First-principles data

Formula, Space group, Case, Theory, Remark, Result
KLiSe, "P4/nmm, No. 129", under uniaxial strain of +1.6% in the [100] direction, PBE+D4, -, static dielectric constant 8
GaAlAsSb, "R3m, No. 160", external pressure of 2 GPa, PET-MAD-S 1.6 (machine-learned potential), without LO-TO splitting, highest zone-center phonon frequency 339 cm⁻¹
PtIrSi₂, "Pmn2₁, No. 31", (001) in-plane biaxial strain of +1%, PET-OMat-S (machine-learned potential), -, volume 15 Å³ per atom
Mg₂CdPI₂Cl, "P4/mmm, No. 123", -, PET-OMAD-S (machine-learned potential), -, volume 26 Å³ per atom
Na₂HCl, "R3̄m, No. 166", -, r2SCAN+D3(BJ), -, hole mass (harmonic mean over directions) 2.178 m_e
MnVF₅, "C2/c, No. 15", -, PBE+U, -, net magnetic moment 1.0 μB per atom
Heusler LiNi₂Sn, -, (110) in-plane biaxial strain of -1%, r²SCAN, -, "density of states within about 0.2 eV of the Fermi level 0.589 states/eV per atom; mean Fermi velocity 5.492 10⁵ m/s; energy relative to the unstrained cell 1.825 meV/atom; mean in-plane stress, positive in tension -2.248 GPa"
GeZrSi2O8, I-4m2, -, HSE06@PBE, -, computed smallest direct gap 2.809 eV
YSc4GaN6, Cm, on the lattice of YSc4InN6, HSE, -, computed band gap 1.6 eV
AgSn₃, "Pm3̄m, No. 221", -, GGA-PBE, -, volume 25 Å³ per atom
ScAlN2, P4/mmm, +2% uniaxial strain along [100], GW (G0W0@PBE), -, computed band gap 1.7 eV
TaMo, "Cmmm, No. 65", -, GGA-PBE, -, formation energy -0.1 eV per atom